We ran PBEsol on Th3P4-type La₃Te₄ (+2% uniaxial strain along [110]) and found that its density of states within about 0.4 eV of the Fermi level is 0.739 states/eV per atom, its energy relative to the unstrained cell is 2.691 meV/atom and its uniaxial stress, positive in tension is 1.326 GPa.
We ran HISS on LuPdAl (Pnma) (+3% uniaxial strain along [001]) and found that its density of states within about 0.4 eV of the Fermi level is 0.327 states/eV per atom, its energy relative to the unstrained cell is 3.717 meV/atom and its uniaxial stress, positive in tension is 2.154 GPa.
We ran PBEsol on SrPdSn₄ (Cmcm) (on the lattice of CaPdSn4) and found that its density of states within about 0.4 eV of the Fermi level is 0.440 states/eV per atom.
When Ba3Tl2O6 (I4/mmm) (on the lattice of Ba3In2O6) is calculated with AM05, the density of states within about 0.4 eV of the Fermi level is 0.070 states/eV per atom.
When Nb3Ru5Ni4 (Pmmm) (-1% biaxial strain in the (100) plane) is calculated with WC, the density of states within about 0.4 eV of the Fermi level is 0.845 states/eV per atom.
When Sr₃Sc₂O₇ (I4/mmm) is calculated with PBEsol, the density of states within about 0.4 eV of the Fermi level is 0.894 states/eV per atom.
When InGa6As5Bi2 (Imm2) is calculated with PBEsol, the density of states within about 0.4 eV of the Fermi level is 0.104 states/eV per atom.
We ran r2SCAN on anticotunnite dimagnesium silicide (+1.6% uniaxial strain along [001], other dimensions held) and found that its density of states within about 0.4 eV of the Fermi level is 0.172 states/eV per atom, its energy relative to the unstrained cell is 2.088 meV/atom and its uniaxial stress, positive in tension is 2.118 GPa.
We ran PBEsol on Pb₇Si₂C₃ (P3m1) and found that its density of states within about 0.4 eV of the Fermi level is 0.412 states/eV per atom.
We ran r2SCAN on SnPt₃Te₈ (P2/m) and found that its density of states within about 0.4 eV of the Fermi level is 0.341 states/eV per atom.
When Ru₆Ag₆CuNi₃ (Fmm2) (+2.25% shear strain between [001] and [100]) is calculated with HSE06, the density of states within about 0.4 eV of the Fermi level is 0.594 states/eV per atom.
We ran PBEsol on CrTa4NbGe6 (P2/m) and found that its density of states within about 0.4 eV of the Fermi level is 0.647 states/eV per atom, its spin polarisation near the Fermi level is 8.29 %, its shear modulus (Hill average) is 52.06 GPa, its Young's modulus (Hill average) is 139.7 GPa, its largest spin moment on one atom is 2.594 μB and its Poisson's ratio (Hill average) is 0.342.